Relaxed structures from a DFT study of a Ga vacancy near the interface of pseudomorphic Al0.25Ga0.75N on GaN(0001)

They can include metastable forms and reference structures, such as a clean host or a free molecule. Learned potentials proposed many of the starting structures, and made any amorphous part.

A periodic cell (Al20Ga139N160, charge +3), relaxed in r2SCAN:
319
Lattice="12.7344 0 0 0 11.0283 0 0 0 25.7721" pbc="T T T"
N 3.192 1.846 0.659
N 6.365 1.839 0.714
N 9.55 1.837 0.669
N 12.722 1.848 0.703
N 1.589 4.588 0.717
N 4.776 4.59 0.715
N 7.955 4.592 0.712
N 11.141 4.59 0.715
N 3.185 7.339 0.71
N 12.73 7.337 0.665
N 6.366 7.351 0.668
N 9.549 7.353 0.713
N 4.784 10.115 0.711
N 7.959 10.11 0.712
N 11.127 10.114 0.71
N 1.592 10.109 0.764
Ga 4.771 0.93 1.329
Ga 7.962 0.924 1.322
Ga 11.134 0.93 1.327
Ga 1.595 0.975 1.271
Ga 3.186 3.672 1.333
Ga 6.368 3.674 1.336
Ga 9.546 3.668 1.324
Ga 12.729 3.678 1.344
Ga 1.586 6.424 1.317
Ga 4.789 6.425 1.321
Ga 7.952 6.431 1.321
Ga 11.135 6.425 1.321
Ga 3.221 9.167 1.276
Ga 6.375 9.181 1.317
Ga 9.539 9.187 1.329
Ga 12.693 9.162 1.262
N 1.591 0.943 3.276
N 4.76 0.923 3.299
N 7.959 0.922 3.289
N 11.149 0.923 3.297
N 0.003 3.665 3.307
N 3.177 3.661 3.301
N 6.365 3.674 3.299
N 9.549 3.672 3.291
N 1.588 6.431 3.292
N 4.775 6.43 3.293
N 7.955 6.432 3.29
N 11.143 6.43 3.293
N 3.198 9.178 3.301
N 6.364 9.185 3.289
N 9.549 9.187 3.296
N 12.713 9.175 3.292
Ga 1.587 10.12 3.456
Ga 6.365 1.839 3.917
Ga 9.549 1.84 3.92
Ga 1.591 4.585 3.917
Ga 4.771 4.583 3.913
Ga 7.958 4.592 3.914
Ga 11.141 4.583 3.913
Ga 3.183 7.33 3.895
Ga 6.369 7.348 3.913
Ga 9.545 7.347 3.909
Ga 12.732 7.331 3.898
Ga 4.792 10.123 3.895
Ga 7.956 10.115 3.898
Ga 11.123 10.124 3.893
Ga 0.007 1.831 3.97
Ga 3.171 1.83 3.976
N 6.365 1.833 5.882
N 9.55 1.833 5.884
N 3.202 1.854 5.909
N 12.711 1.856 5.901
N 1.591 4.612 5.885
N 4.769 4.588 5.879
N 7.958 4.594 5.88
N 11.146 4.588 5.879
N 0.01 7.35 5.874
N 3.171 7.35 5.873
N 6.365 7.358 5.882
N 9.551 7.358 5.88
N 4.787 10.125 5.871
N 7.957 10.123 5.867
N 11.129 10.126 5.87
Ga 4.758 0.946 6.515
Ga 7.958 0.93 6.511
Ga 11.16 0.947 6.513
Ga 0.017 3.662 6.503
Ga 3.164 3.664 6.505
Ga 6.368 3.67 6.509
Ga 9.547 3.671 6.508
Ga 1.591 6.419 6.535
Ga 4.809 6.391 6.512
Ga 7.958 6.423 6.514
Ga 11.105 6.391 6.511
Ga 6.413 9.188 6.517
Ga 9.502 9.187 6.516
Ga 3.485 9.031 6.614
Ga 12.429 9.032 6.613
N 1.604 0.779 6.959
N 1.603 0.968 8.147
N 4.783 0.917 8.473
N 7.959 0.916 8.468
N 11.137 0.917 8.472
N 0.003 3.701 8.472
N 3.181 3.703 8.47
N 6.367 3.681 8.47
N 9.55 3.68 8.468
N 1.591 6.441 8.481
N 4.778 6.445 8.464
N 7.959 6.44 8.468
N 11.138 6.445 8.464
N 3.197 9.191 8.472
N 6.364 9.198 8.468
N 9.553 9.197 8.47
N 12.72 9.192 8.469
Ga 6.396 1.851 9.123
Ga 9.521 1.853 9.12
Ga 1.593 4.602 9.138
Ga 4.798 4.616 9.123
Ga 7.96 4.604 9.118
Ga 11.116 4.615 9.123
Ga 12.723 7.304 9.148
Ga 6.377 7.358 9.123
Ga 9.54 7.357 9.125
Ga 7.957 10.117 9.128
Ga 3.344 1.947 9.152
Ga 12.572 1.946 9.156
Ga 3.194 7.303 9.151
Ga 1.59 9.938 9.152
Ga 4.815 10.133 9.155
Ga 11.105 10.133 9.155
N 0.007 1.838 11.047
N 3.176 1.84 11.041
N 1.589 10.123 11.034
N 6.365 1.84 11.066
N 9.552 1.843 11.06
N 1.594 4.607 11.074
N 4.771 4.602 11.065
N 7.961 4.601 11.064
N 11.141 4.602 11.065
N 0 7.361 11.07
N 3.183 7.358 11.075
N 6.366 7.357 11.062
N 9.551 7.355 11.067
N 4.779 10.115 11.077
N 7.956 10.115 11.069
N 11.143 10.115 11.076
Ga 1.593 0.932 11.719
Ga 4.786 0.923 11.734
Ga 7.96 0.924 11.728
Ga 11.128 0.923 11.734
Ga 0 3.698 11.721
Ga 3.183 3.695 11.732
Ga 6.371 3.683 11.713
Ga 9.546 3.681 11.725
Ga 1.59 6.44 11.74
Ga 4.786 6.437 11.733
Ga 7.957 6.435 11.724
Ga 11.134 6.437 11.733
Ga 3.2 9.191 11.726
Ga 6.376 9.187 11.733
Ga 9.541 9.188 11.722
Ga 12.718 9.19 11.737
N -0.001 3.678 13.645
N 6.365 3.681 13.645
N 3.179 9.197 13.645
N 1.622 0.94 13.652
N 4.741 0.943 13.668
N 7.989 0.941 13.67
N 11.114 0.942 13.668
N 3.182 3.642 13.668
N 9.55 3.645 13.668
N 1.56 6.455 13.676
N 4.804 6.456 13.673
N 7.927 6.456 13.669
N 11.174 6.456 13.672
N 0.003 9.161 13.668
N 6.365 9.159 13.673
N 9.55 9.195 13.65
Ga -0.001 1.843 14.305
Al 3.183 1.842 14.289
Ga 6.369 1.846 14.304
Al 9.548 1.845 14.289
Ga 1.59 4.598 14.307
Ga 4.778 4.598 14.305
Ga 7.958 4.6 14.302
Ga 11.139 4.598 14.305
Ga 3.184 7.356 14.308
Al 6.368 7.356 14.291
Ga 9.548 7.356 14.306
Al 12.733 7.355 14.293
Ga 1.591 10.115 14.308
Ga 4.776 10.114 14.306
Ga 7.959 10.114 14.306
Ga 11.139 10.114 14.307
N 3.18 1.84 16.17
N 9.551 1.841 16.171
N 0.001 1.876 16.245
N 6.365 1.876 16.246
N 1.56 4.58 16.247
N 4.804 4.58 16.247
N 7.927 4.58 16.245
N 11.174 4.58 16.247
N -0.001 7.357 16.174
N 3.182 7.393 16.248
N 6.366 7.355 16.174
N 9.55 7.391 16.248
N 1.622 10.097 16.247
N 4.742 10.095 16.247
N 7.989 10.095 16.248
N 11.112 10.095 16.247
Ga 1.597 0.926 16.866
Ga 4.767 0.926 16.862
Ga 7.965 0.926 16.861
Ga 11.135 0.926 16.862
Ga 3.183 3.671 16.862
Al 6.366 3.679 16.855
Ga 9.549 3.672 16.86
Al 12.733 3.679 16.857
Ga 1.584 6.441 16.863
Ga 4.781 6.44 16.862
Ga 7.951 6.439 16.861
Ga 11.148 6.44 16.862
Ga -0.001 9.186 16.865
Al 3.183 9.194 16.859
Ga 6.366 9.185 16.862
Al 9.549 9.193 16.857
N 6.366 3.678 18.74
N 12.733 3.677 18.742
N 3.181 9.193 18.744
N 9.55 9.193 18.742
N 1.623 0.939 18.814
N 4.74 0.94 18.811
N 7.99 0.941 18.809
N 11.109 0.94 18.812
N 3.182 3.639 18.811
N 9.549 3.64 18.809
N 1.558 6.455 18.812
N 4.806 6.455 18.811
N 7.925 6.454 18.81
N 11.175 6.455 18.811
N 0 9.155 18.814
N 6.365 9.155 18.811
Ga -0.001 1.847 19.419
Al 3.182 1.84 19.418
Ga 6.367 1.848 19.416
Al 9.549 1.841 19.414
Ga 1.585 4.593 19.416
Ga 4.781 4.593 19.416
Ga 7.952 4.594 19.416
Ga 11.146 4.593 19.416
Ga 3.183 7.361 19.419
Al 6.366 7.354 19.415
Ga 9.549 7.361 19.416
Al 12.733 7.354 19.418
Ga 1.596 10.108 19.422
Ga 4.768 10.108 19.419
Ga 7.963 10.109 19.416
Ga 11.135 10.108 19.419
N 3.181 1.839 21.307
N 9.549 1.84 21.302
N 6.366 7.353 21.303
N 12.733 7.354 21.308
N 0 1.877 21.377
N 6.366 1.877 21.372
N 1.558 4.577 21.372
N 4.807 4.577 21.372
N 7.925 4.577 21.373
N 11.173 4.577 21.372
N 3.183 7.392 21.378
N 9.549 7.391 21.373
N 1.623 10.091 21.381
N 4.74 10.091 21.377
N 7.99 10.092 21.373
N 11.109 10.09 21.377
Ga 1.597 0.924 21.974
Ga 4.77 0.925 21.968
Ga 7.964 0.924 21.97
Ga 11.132 0.925 21.968
Ga 3.183 3.672 21.969
Al 6.366 3.677 21.972
Ga 9.549 3.67 21.971
Al 12.732 3.679 21.971
Ga 1.584 6.436 21.969
Ga 4.783 6.436 21.969
Ga 7.951 6.436 21.97
Ga 11.145 6.436 21.969
Al 3.182 9.191 21.978
Ga 6.367 9.183 21.969
Al 9.548 9.19 21.971
Ga 12.733 9.184 21.975
N 1.625 0.938 23.945
N 4.742 0.941 23.93
N 7.992 0.94 23.933
N 11.103 0.941 23.93
N 3.182 3.638 23.93
N 9.549 3.636 23.932
N 6.366 3.676 23.869
N 12.732 3.679 23.867
N 1.556 6.449 23.933
N 4.811 6.451 23.932
N 7.923 6.452 23.932
N 11.173 6.451 23.932
N 6.367 9.149 23.932
N -0.001 9.151 23.948
N 3.181 9.191 23.884
N 9.547 9.189 23.868
Al 3.189 1.843 24.524
Ga 6.368 1.844 24.523
Al 9.547 1.84 24.533
Ga 12.724 1.848 24.512
Ga 1.587 4.588 24.523
Ga 4.779 4.591 24.523
Ga 7.954 4.593 24.522
Ga 11.142 4.591 24.522
Ga 3.184 7.346 24.512
Al 12.731 7.343 24.524
Al 6.367 7.351 24.531
Ga 9.547 7.354 24.52
Ga 1.593 10.109 24.524
Ga 4.78 10.113 24.513
Ga 7.96 10.109 24.52
Ga 11.128 10.113 24.512

A periodic cell (Al20Ga139N160, charge +3), relaxed in r2SCAN:
319
Lattice="12.7344 0 0 0 11.0283 0 0 0 25.7721" pbc="T T T"
N 3.16 1.838 0.692
N 6.342 1.843 0.727
N 9.529 1.848 0.671
N 12.706 1.856 0.715
N 1.577 4.596 0.737
N 4.751 4.593 0.733
N 7.936 4.601 0.714
N 11.126 4.61 0.719
N 3.17 7.364 0.736
N 6.351 7.353 0.675
N 9.538 7.364 0.717
N 12.727 7.369 0.688
N 1.584 10.124 0.739
N 4.761 10.112 0.735
N 7.95 10.113 0.718
N 11.137 10.117 0.732
Ga 1.556 0.942 1.306
Ga 4.752 0.923 1.332
Ga 7.944 0.926 1.32
Ga 11.113 0.936 1.315
Ga 3.165 3.666 1.341
Ga 6.351 3.682 1.338
Ga 9.53 3.684 1.318
Ga 12.708 3.689 1.33
Ga 1.574 6.441 1.332
Ga 4.768 6.437 1.331
Ga 7.944 6.442 1.323
Ga 11.133 6.452 1.326
Ga 3.172 9.198 1.347
Ga 6.362 9.183 1.323
Ga 9.541 9.198 1.337
Ga 12.73 9.199 1.339
N 4.73 0.916 3.332
N 7.93 0.925 3.291
N 11.104 0.941 3.297
N 1.506 0.965 3.32
N 6.344 3.68 3.304
N 9.527 3.693 3.285
N 12.697 3.697 3.308
N 1.577 6.43 3.308
N 4.757 6.424 3.307
N 7.952 6.444 3.292
N 11.143 6.467 3.297
N 0.025 9.226 3.348
N 3.163 9.209 3.345
N 6.366 9.181 3.293
N 9.556 9.208 3.304
N 3.153 3.631 3.351
Ga 3.118 1.785 3.901
Ga 6.345 1.845 3.908
Ga 9.506 1.863 3.909
Ga 12.648 1.885 3.933
Ga 1.565 4.592 3.918
Ga 4.751 4.58 3.923
Ga 7.937 4.608 3.913
Ga 11.102 4.631 3.909
Ga 3.169 7.345 3.914
Ga 6.36 7.342 3.919
Ga 0 7.372 3.927
Ga 9.541 7.37 3.917
Ga 4.791 10.094 3.916
Ga 7.956 10.114 3.91
Ga 11.137 10.133 3.914
Ga 1.604 10.183 3.894
N 6.345 1.835 5.875
N 9.532 1.868 5.869
N 1.531 4.526 5.885
N 4.708 4.518 5.892
N 7.928 4.604 5.876
N 11.119 4.631 5.871
N 3.162 7.331 5.883
N 6.356 7.319 5.881
N 0.037 7.428 5.894
N 9.563 7.385 5.881
N 4.824 10.066 5.882
N 7.979 10.113 5.875
N 11.201 10.203 5.879
N 2.965 1.514 6.038
N 1.765 10.448 6.036
Ga 11.209 1.057 6.434
Ga 12.643 3.569 6.44
Ga 7.975 0.916 6.51
Ga 6.355 3.672 6.526
Ga 9.522 3.706 6.503
Ga 1.567 6.41 6.527
Ga 4.773 6.388 6.519
Ga 7.971 6.437 6.516
Ga 11.15 6.467 6.511
Ga 6.428 9.145 6.523
Ga 9.581 9.227 6.515
Ga 4.889 0.82 6.558
Ga 3.104 3.667 6.566
Ga 3.319 9.111 6.559
Ga 12.714 9.253 6.563
N 2.136 0.597 6.688
N 1.9 0.733 7.978
N 11.167 0.923 8.412
N 0.003 3.661 8.418
N 4.829 0.884 8.472
N 7.973 0.908 8.459
N 3.18 3.662 8.476
N 6.374 3.666 8.473
N 9.553 3.679 8.457
N 1.595 6.412 8.469
N 4.788 6.409 8.464
N 7.975 6.432 8.466
N 11.155 6.443 8.459
N 3.236 9.144 8.473
N 0.013 9.191 8.473
N 6.396 9.171 8.469
N 9.578 9.2 8.464
Ga 6.411 1.84 9.133
Ga 9.531 1.848 9.1
Ga 3.285 1.852 9.073
Ga 1.584 4.585 9.122
Ga 4.798 4.588 9.129
Ga 7.965 4.601 9.12
Ga 11.118 4.623 9.102
Ga 0.006 7.332 9.123
Ga 3.201 7.295 9.133
Ga 6.384 7.334 9.121
Ga 9.557 7.359 9.116
Ga 1.629 10.006 9.075
Ga 4.825 10.075 9.146
Ga 7.979 10.101 9.122
Ga 11.149 10.117 9.117
Ga 12.523 1.961 9.181
N 0.012 1.83 11.044
N 3.176 1.816 10.992
N 9.564 1.833 11.041
N 11.151 4.592 11.046
N 1.605 10.125 10.996
N 6.375 1.83 11.065
N 1.594 4.589 11.054
N 4.774 4.584 11.063
N 7.967 4.591 11.062
N 3.188 7.34 11.064
N 6.372 7.342 11.059
N 9.559 7.348 11.059
N 0.01 7.353 11.055
N 4.791 10.099 11.069
N 7.967 10.106 11.063
N 11.155 10.114 11.052
Ga 1.608 0.91 11.705
Ga 4.784 0.909 11.711
Ga 7.969 0.912 11.721
Ga 11.13 0.904 11.731
Ga 0.005 3.695 11.72
Ga 3.184 3.665 11.705
Ga 6.375 3.673 11.713
Ga 9.555 3.673 11.715
Ga 1.595 6.431 11.723
Ga 4.786 6.425 11.726
Ga 7.966 6.429 11.72
Ga 11.148 6.435 11.717
Ga 0.007 9.19 11.703
Ga 3.196 9.182 11.699
Ga 6.385 9.175 11.727
Ga 9.557 9.184 11.708
N 1.625 0.934 13.641
N 3.183 3.629 13.648
N 0.001 3.671 13.64
N 6.369 3.673 13.643
N 0.009 9.156 13.647
N 3.181 9.189 13.629
N 9.557 9.189 13.64
N 4.741 0.936 13.652
N 7.994 0.935 13.664
N 11.116 0.936 13.663
N 9.555 3.638 13.66
N 1.563 6.445 13.663
N 4.807 6.447 13.668
N 7.932 6.449 13.666
N 11.178 6.448 13.661
N 6.371 9.151 13.668
Ga 0.004 1.835 14.298
Al 3.185 1.834 14.28
Ga 6.369 1.836 14.295
Al 9.551 1.839 14.285
Ga 1.596 4.59 14.297
Ga 4.776 4.589 14.295
Ga 7.961 4.593 14.298
Ga 11.142 4.595 14.3
Al 6.37 7.348 14.286
Al 0.003 7.351 14.278
Ga 3.185 7.35 14.296
Ga 9.553 7.35 14.298
Ga 1.595 10.107 14.296
Ga 4.776 10.106 14.293
Ga 7.964 10.107 14.3
Ga 11.147 10.104 14.297
N 3.18 1.836 16.163
N 9.551 1.838 16.169
N 0.001 1.872 16.24
N 6.364 1.871 16.24
N 1.56 4.576 16.241
N 4.802 4.575 16.241
N 7.927 4.576 16.244
N 11.173 4.577 16.243
N 0 7.354 16.164
N 3.182 7.389 16.241
N 6.366 7.35 16.171
N 9.55 7.387 16.243
N 1.622 10.093 16.238
N 4.742 10.091 16.238
N 7.989 10.091 16.244
N 11.113 10.091 16.241
Ga 1.597 0.922 16.86
Ga 4.766 0.921 16.857
Ga 7.963 0.922 16.858
Ga 11.135 0.922 16.858
Ga 3.181 3.667 16.859
Al 6.364 3.675 16.851
Ga 9.549 3.669 16.859
Al 12.733 3.676 16.853
Ga 1.584 6.437 16.856
Ga 4.779 6.436 16.857
Ga 7.951 6.436 16.859
Ga 11.149 6.438 16.857
Ga 0 9.182 16.858
Al 3.182 9.19 16.852
Ga 6.365 9.182 16.857
Al 9.55 9.19 16.853
N 6.361 3.677 18.74
N 12.73 3.677 18.741
N 3.178 9.192 18.741
N 9.546 9.192 18.741
N 1.619 0.939 18.811
N 4.736 0.939 18.809
N 7.986 0.94 18.81
N 11.105 0.939 18.81
N 3.178 3.638 18.81
N 9.546 3.64 18.811
N 1.554 6.453 18.809
N 4.802 6.453 18.81
N 7.921 6.454 18.811
N 11.172 6.454 18.81
N 6.361 9.154 18.81
N 12.731 9.154 18.81
Al 3.178 1.839 19.418
Ga 6.361 1.846 19.417
Al 9.545 1.84 19.415
Ga 12.729 1.847 19.418
Ga 1.581 4.594 19.418
Ga 4.775 4.593 19.417
Ga 7.947 4.593 19.416
Ga 11.143 4.594 19.416
Ga 3.178 7.36 19.418
Al 6.361 7.354 19.415
Ga 9.546 7.361 19.416
Al 12.73 7.354 19.417
Ga 1.593 10.107 19.419
Ga 4.764 10.107 19.418
Ga 7.959 10.107 19.416
Ga 11.132 10.107 19.417
N 3.174 1.841 21.31
N 9.541 1.841 21.306
N 6.357 7.355 21.307
N 12.728 7.356 21.309
N 6.356 1.879 21.377
N 12.726 1.88 21.38
N 1.551 4.58 21.379
N 4.798 4.579 21.378
N 7.916 4.579 21.376
N 11.167 4.581 21.376
N 3.175 7.394 21.38
N 9.543 7.394 21.376
N 1.617 10.094 21.38
N 4.733 10.093 21.379
N 7.983 10.093 21.377
N 11.103 10.093 21.377
Ga 1.589 0.926 21.976
Ga 4.759 0.925 21.976
Ga 7.954 0.926 21.973
Ga 11.126 0.925 21.972
Ga 3.174 3.672 21.976
Al 6.356 3.679 21.977
Ga 9.541 3.673 21.971
Al 12.725 3.682 21.976
Ga 1.577 6.44 21.979
Ga 4.772 6.439 21.976
Ga 7.944 6.44 21.971
Ga 11.141 6.442 21.974
Al 3.175 9.193 21.98
Ga 6.358 9.186 21.974
Al 9.543 9.194 21.975
Ga 12.726 9.187 21.976
N 1.612 0.944 23.946
N 4.725 0.942 23.945
N 7.978 0.945 23.938
N 11.093 0.943 23.939
N 3.169 3.638 23.945
N 9.538 3.643 23.936
N 6.35 3.68 23.878
N 12.722 3.685 23.877
N 1.547 6.458 23.949
N 4.796 6.456 23.944
N 7.913 6.459 23.936
N 11.169 6.463 23.94
N 3.172 9.195 23.884
N 6.354 9.155 23.942
N 9.542 9.198 23.876
N 12.726 9.157 23.945
Al 3.169 1.842 24.541
Ga 6.352 1.846 24.528
Al 9.534 1.845 24.533
Ga 12.716 1.851 24.516
Ga 1.577 4.597 24.532
Ga 4.763 4.596 24.532
Ga 7.941 4.6 24.522
Ga 11.131 4.603 24.523
Ga 3.173 7.361 24.534
Al 6.355 7.355 24.538
Ga 9.539 7.363 24.524
Al 12.724 7.361 24.544
Ga 1.584 10.113 24.53
Ga 4.762 10.111 24.532
Ga 7.952 10.112 24.524
Ga 11.13 10.113 24.529

A periodic cell (Al20Ga139N160, charge +3), relaxed in r2SCAN:
319
Lattice="12.7344 0 0 0 11.0283 0 0 0 25.7721" pbc="T T T"
N 0.021 1.839 0.738
N 6.386 1.85 0.717
N 9.574 1.841 0.681
N 3.209 1.854 0.67
N 1.601 4.596 0.737
N 4.792 4.61 0.719
N 7.976 4.602 0.714
N 11.168 4.593 0.733
N 0.011 7.362 0.69
N 3.189 7.372 0.734
N 6.377 7.363 0.673
N 9.564 7.354 0.72
N 1.6 10.124 0.739
N 4.774 10.118 0.732
N 7.968 10.113 0.718
N 11.151 10.112 0.735
Ga 1.635 0.943 1.307
Ga 4.793 0.936 1.316
Ga 7.98 0.926 1.32
Ga 11.154 0.923 1.332
Ga 3.208 3.683 1.319
Ga 6.386 3.689 1.33
Ga 9.564 3.677 1.326
Ga 1.598 6.441 1.332
Ga 7.962 6.442 1.323
Ga 11.156 6.437 1.331
Ga 4.791 6.452 1.327
Ga 0.009 9.192 1.334
Ga 6.374 9.193 1.325
Ga 9.553 9.188 1.335
Ga 0.016 3.671 1.353
Ga 3.185 9.204 1.352
N 4.806 0.941 3.299
N 7.989 0.925 3.29
N 11.181 0.915 3.332
N 1.679 0.965 3.32
N 3.217 3.695 3.301
N 6.388 3.696 3.292
N 9.572 3.677 3.297
N 1.6 6.43 3.308
N 7.959 6.444 3.292
N 11.162 6.424 3.307
N 4.776 6.467 3.298
N 0.017 9.207 3.337
N 6.359 9.206 3.296
N 9.549 9.183 3.301
N 0.028 3.633 3.358
N 3.154 9.229 3.356
Ga 0.062 1.784 3.893
Ga 9.57 1.846 3.911
Ga 3.267 1.887 3.943
Ga 6.409 1.863 3.905
Ga 1.618 4.592 3.917
Ga 4.812 4.632 3.909
Ga 7.98 4.609 3.913
Ga 11.162 4.58 3.923
Ga 0.012 7.346 3.918
Ga 9.556 7.342 3.915
Ga 3.181 7.371 3.923
Ga 6.375 7.371 3.921
Ga 4.78 10.133 3.914
Ga 7.958 10.115 3.91
Ga 11.125 10.094 3.916
Ga 1.574 10.183 3.894
N 9.57 1.835 5.877
N 6.383 1.868 5.866
N 1.651 4.526 5.884
N 11.207 4.518 5.892
N 4.797 4.632 5.871
N 7.989 4.604 5.876
N 0.021 7.33 5.884
N 9.56 7.318 5.879
N 3.145 7.427 5.892
N 6.354 7.386 5.883
N 7.937 10.114 5.875
N 11.092 10.066 5.883
N 4.716 10.202 5.879
N 0.217 1.514 6.036
N 1.414 10.447 6.035
Ga 4.71 1.055 6.435
Ga 3.273 3.569 6.439
Ga 7.94 0.916 6.51
Ga 6.393 3.706 6.503
Ga 9.561 3.672 6.526
Ga 1.616 6.409 6.527
Ga 7.946 6.437 6.516
Ga 11.142 6.388 6.518
Ga 4.766 6.467 6.511
Ga 9.488 9.145 6.523
Ga 6.336 9.227 6.515
Ga 11.026 0.819 6.558
Ga 0.077 3.667 6.566
Ga 12.596 9.111 6.559
Ga 3.203 9.251 6.563
N 1.041 0.595 6.687
N 1.28 0.732 7.976
N 4.751 0.923 8.412
N 3.179 3.662 8.415
N 7.943 0.908 8.459
N 11.088 0.884 8.472
N 0.002 3.662 8.478
N 6.363 3.679 8.459
N 9.542 3.666 8.471
N 1.587 6.412 8.469
N 4.761 6.445 8.459
N 7.942 6.432 8.466
N 11.128 6.409 8.464
N 12.68 9.143 8.471
N 3.168 9.191 8.475
N 6.339 9.201 8.462
N 9.521 9.171 8.471
Ga 6.386 1.847 9.102
Ga 9.505 1.842 9.13
Ga 12.631 1.851 9.076
Ga 1.6 4.585 9.121
Ga 4.796 4.625 9.102
Ga 7.954 4.601 9.119
Ga 11.116 4.588 9.128
Ga 3.176 7.331 9.125
Ga 9.533 7.333 9.123
Ga 12.715 7.296 9.13
Ga 6.36 7.36 9.113
Ga 1.551 10.006 9.075
Ga 4.769 10.117 9.117
Ga 7.935 10.101 9.123
Ga 11.094 10.075 9.146
Ga 3.398 1.965 9.179
N 0.006 1.814 10.997
N 3.17 1.832 11.039
N 6.353 1.831 11.046
N 4.761 4.593 11.045
N 1.573 10.125 10.996
N 9.542 1.833 11.06
N 1.593 4.589 11.054
N 7.954 4.591 11.062
N 11.138 4.585 11.063
N 9.545 7.339 11.064
N 12.728 7.343 11.059
N 3.172 7.351 11.059
N 6.357 7.35 11.053
N 4.767 10.114 11.052
N 7.945 10.106 11.063
N 11.13 10.099 11.069
Ga 1.577 0.91 11.705
Ga 4.784 0.904 11.731
Ga 7.95 0.912 11.722
Ga 11.129 0.909 11.711
Ga 3.177 3.693 11.732
Ga 6.361 3.675 11.703
Ga 9.541 3.671 11.724
Ga 12.732 3.668 11.694
Ga 1.584 6.431 11.723
Ga 4.771 6.435 11.717
Ga 7.947 6.429 11.72
Ga 11.133 6.425 11.726
Ga 3.175 9.192 11.692
Ga 6.359 9.182 11.719
Ga 9.531 9.176 11.716
Ga 12.72 9.181 11.71
N 1.619 0.934 13.641
N 6.361 3.674 13.637
N 12.733 3.665 13.625
N 3.172 9.192 13.624
N 9.544 9.187 13.646
N 4.738 0.936 13.662
N 7.983 0.935 13.664
N 11.113 0.936 13.652
N 3.18 3.635 13.662
N 9.546 3.638 13.666
N 1.556 6.445 13.663
N 4.8 6.449 13.661
N 7.922 6.449 13.665
N 11.17 6.447 13.667
N 0 9.154 13.652
N 6.358 9.153 13.663
Al 3.178 1.835 14.282
Ga 6.365 1.84 14.3
Al 9.547 1.836 14.28
Ga 12.731 1.835 14.296
Ga 1.584 4.59 14.297
Ga 4.775 4.595 14.3
Ga 7.954 4.594 14.297
Ga 11.141 4.589 14.295
Ga 9.545 7.348 14.301
Al 12.731 7.349 14.281
Ga 3.178 7.352 14.293
Al 6.362 7.35 14.283
Ga 1.587 10.107 14.296
Ga 4.767 10.104 14.296
Ga 7.953 10.107 14.3
Ga 11.138 10.106 14.293
N 3.18 1.837 16.165
N 9.552 1.836 16.166
N 0.001 1.872 16.239
N 6.365 1.873 16.244
N 1.559 4.576 16.24
N 4.804 4.577 16.243
N 7.927 4.576 16.243
N 11.175 4.575 16.241
N 0 7.353 16.166
N 3.182 7.39 16.238
N 6.365 7.352 16.168
N 9.55 7.386 16.245
N 1.621 10.093 16.238
N 4.741 10.091 16.24
N 7.988 10.091 16.244
N 11.112 10.091 16.238
Ga 1.597 0.922 16.86
Ga 4.767 0.922 16.858
Ga 7.966 0.922 16.858
Ga 11.136 0.921 16.857
Al 0 3.675 16.854
Ga 3.182 3.668 16.858
Al 6.367 3.676 16.854
Ga 9.551 3.667 16.856
Ga 1.584 6.438 16.856
Ga 4.78 6.438 16.857
Ga 7.951 6.436 16.858
Ga 11.15 6.436 16.857
Ga -0.001 9.182 16.858
Al 3.182 9.19 16.853
Ga 6.365 9.182 16.858
Al 9.55 9.19 16.852
N 0.003 3.676 18.741
N 6.369 3.678 18.742
N 3.184 9.192 18.741
N 9.554 9.192 18.741
N 1.627 0.939 18.811
N 4.744 0.939 18.81
N 7.995 0.94 18.81
N 11.114 0.939 18.809
N 3.185 3.639 18.81
N 9.555 3.639 18.809
N 1.561 6.453 18.809
N 4.809 6.455 18.809
N 7.929 6.454 18.811
N 11.179 6.453 18.81
N 0.003 9.154 18.81
N 6.369 9.154 18.81
Ga 0.003 1.846 19.419
Al 3.187 1.84 19.417
Ga 6.371 1.846 19.416
Al 9.555 1.84 19.416
Ga 1.589 4.594 19.418
Ga 4.784 4.594 19.416
Ga 7.957 4.593 19.416
Ga 11.152 4.593 19.417
Al 0.003 7.354 19.417
Ga 3.185 7.361 19.418
Al 6.37 7.354 19.415
Ga 9.555 7.36 19.416
Ga 1.6 10.107 19.419
Ga 4.771 10.107 19.417
Ga 7.968 10.107 19.416
Ga 11.14 10.107 19.418
N 3.19 1.842 21.309
N 9.56 1.841 21.308
N 0.007 7.356 21.31
N 6.373 7.356 21.306
N 0.007 1.879 21.38
N 6.374 1.879 21.376
N 1.565 4.581 21.379
N 4.814 4.581 21.376
N 7.934 4.579 21.376
N 11.183 4.579 21.378
N 3.188 7.394 21.379
N 9.559 7.393 21.377
N 1.629 10.094 21.38
N 4.747 10.093 21.377
N 7.998 10.093 21.377
N 11.117 10.093 21.379
Ga 1.605 0.926 21.976
Ga 4.777 0.925 21.972
Ga 7.973 0.926 21.973
Ga 11.144 0.925 21.976
Al 0.007 3.679 21.979
Ga 3.19 3.675 21.973
Al 6.374 3.681 21.973
Ga 9.559 3.672 21.975
Ga 1.591 6.441 21.979
Ga 4.787 6.442 21.974
Ga 7.959 6.441 21.971
Ga 11.156 6.439 21.976
Ga 0.006 9.186 21.978
Al 3.189 9.194 21.978
Ga 6.372 9.187 21.973
Al 9.557 9.193 21.977
N 1.638 0.945 23.946
N 4.753 0.944 23.939
N 8.007 0.945 23.939
N 11.122 0.942 23.945
N 3.193 3.645 23.941
N 9.564 3.641 23.942
N 0.012 3.678 23.882
N 6.377 3.683 23.873
N 1.566 6.458 23.949
N 4.816 6.463 23.94
N 7.933 6.46 23.936
N 11.189 6.456 23.944
N 0.009 9.155 23.948
N 3.189 9.198 23.881
N 6.373 9.158 23.939
N 9.561 9.195 23.878
Ga 0.011 1.846 24.53
Al 3.2 1.847 24.529
Ga 6.381 1.849 24.521
Al 9.564 1.843 24.54
Ga 1.598 4.597 24.532
Ga 4.791 4.603 24.523
Ga 7.968 4.6 24.522
Ga 11.159 4.596 24.532
Al 0.009 7.357 24.546
Ga 3.192 7.364 24.532
Al 6.376 7.36 24.536
Ga 9.56 7.359 24.526
Ga 1.603 10.114 24.53
Ga 4.779 10.113 24.529
Ga 7.97 10.113 24.524
Ga 11.147 10.111 24.532
